DFT results

Crystal; Symmetry; System; Method; Result; expt.
Pt₃Te₂; No. 155; -; r2SCAN; "theoretical density 13.12 g/cm^3; decomposition energy (negative if stable) 42 meV per atom; cohesive energy (E_coh) 4.58 eV/atom; density of states at the Fermi level 0.31 per eV per atom"; -
thallium antimony ditelluride (TlSbTe₂); No. 166; -; r2SCAN+rVV10; formation energy E_f of the most favorable swap defect between two different elements 0.96 eV; -
Rh/Ru(0001) at −1% strain, 200 °C, 10 Pa; -; -; our DFT code (PBE); "minimum exchange energy with the second layer 0.33 eV; activation barrier for the O + H reaction 1.13 eV; Ea(OH + H) 0.76 eV; log₁₀(t_clean/s) -0.77"; -
Al₁₀HeNi₂Ti₂; No. 139; -; r2SCAN; magnetization M 0.00 μ_B/atom; -
knock-on displacement of Al in GaSb at a strain of +2%; -; -; VASP (LDA); "return barrier 0.273 eV; defect-pair relaxation volume -4.79 Å3"; -
Au₂MgSc; No. 225; (110) face; r2SCAN+rVV10; surface energy γ 1.35 J m-2; -
Ac₃B₂Ir₇; No. 166; -; r2SCAN; "surface energy γ of the lowest-energy face in its most stable termination 1.28 J m-2; Φ (lowest-energy face, lowest-energy termination) 2.31 eV"; -
Y2PtGa; Amm2; -; r2SCAN; magnetization M 0.00 μ_B/atom; -
Rh(111) at +2% strain; -; -; our DFT code (PBE); "d-band center εd -1.90 eV; minimum exchange energy with the second layer 0.00 eV; oxygen reduction overpotential 1.38 V; HER overpotential 0.35 V; electrochemical dissolution potential 0.76 V"; -
CaO₂Zn; No. 166; -; r2SCAN; magnetization M 0.00 μ_B/atom; -
IrLaSn; No. 189; -; r2SCAN; V/N 23.1 Å³/atom; -
AlReSi; No. 63; -; r2SCAN; V/N 13.4 Å³/atom; -
CuLaS₂; No. 14; -; r2SCAN; "theoretical density 5.34 g/cm^3; decomposition energy (negative if stable) -36 meV per atom; cohesive energy (E_coh) 5.12 eV/atom"; density 5.3 g/cm³ (monoclinic, single crystal, X-ray density)
zinc-blende GaP; F-43m; (210) surface; HSE06, with the vacuum from r2SCAN+rVV10; "ionization energy (HSE06) 5.84 eV; HSE06 electron affinity 3.59 eV"; "GaP (F-43m): ionisation energy 6.01 eV; GaP (zincblende, F-43m): electron affinity 3.8 eV (298 K)"
lead metagermanate (PbGeO₃); No. 148; -; r2SCAN+rVV10; "theoretical density 7.24 g/cm^3; decomposition energy (negative if stable) -18 meV per atom; cohesive energy (E_coh) 4.80 eV/atom"; PbGeO3 (phase not stated): density 6.54 g/cm³ (single crystal)
GaAs (dopant: Be, doping density: 10^18.5/cm³, growth: 900 °C at anion share 0.79); -; -; VASP (PBEsol with hybrid band edges); "log10 hole carrier concentration (cm-3) 18.49; acceptor depth 0.0202 eV; log10 concentration at the solubility limit (at./cm³) 20.25"; -